- C₅F₃BrOS in P2₁/c, no. 14: LDA mean electron effective mass 7.23 electron masses
- Ag₂CdSiS₂Se₂ in C2, no. 5: PBEsol+D3(BJ) mean electron effective mass 0.14 electron masses
- KLuS2 in R-3m: TASK mean electron effective mass 0.54 electron masses
- vacancy-ordered double perovskite Rb₂SeBr₆ in Fm3̄m, no. 225, at 8 GPa: PBEsol+D3 mean electron effective mass 0.21 electron masses
- BiPTe₃ in R3m, no. 160: optB86b-vdW (remark: doubtful: the gap is so narrow that the bands may be inverted) mean electron effective mass 0.11 electron masses
- BeSiAs₂ in Amm2, no. 38: HSE mean electron effective mass 0.26 electron masses
- C16F8I2 in P21/c, at 6 GPa: HSE06+D3(BJ) mean electron effective mass 1.92 electron masses
- CsI3 in R-3m: r²SCAN mean electron effective mass 1.15 electron masses
- Zr₂SnSSe₅ in Cm, no. 8: SCAN+rVV10 (remark: doubtful: the gap is so narrow that the bands may be inverted) mean electron effective mass 0.43 electron masses
- CoGa₂SSe₃ in P1, no. 1: HSE (remark: not the ground state; doubtful) mean electron effective mass 1.88 electron masses
- Sn₆H₁₆O₄P₂ in P1̄, no. 2, +1.5% biaxial strain in the (100) plane, other dimensions held: optB88-vdW mean electron effective mass 0.57 electron masses
- MgAu₂SiSe₄ in I4̄2m, no. 121: r²SCAN (remark: doubtful: the gap is so narrow that the bands may be inverted) mean electron effective mass 0.05 electron masses
- AuS₂Cl in C222₁, no. 20, -1% uniaxial strain along [100]: r²SCAN mean electron effective mass 0.50 electron masses
- krypton (Kr) in Fm3̄m, no. 225, at 4 GPa: LDA+SOC mean electron effective mass 0.36 electron masses [experimental value: Kr (solid, Fm-3m) at ambient pressure: electron mass 0.5 m_e (from Wannier series of methyl iodide impurity, impurity absorption spectra)]
- C₆H₂₈N₆S₆Ge₂ in P1̄, no. 2: mBEEF (remark: doubtful) mean electron effective mass 2.45 electron masses
- TlRbLi₂TeSe in Pm, no. 6, +1.5% biaxial strain in the (001) plane: r²SCAN mean electron effective mass 0.58 electron masses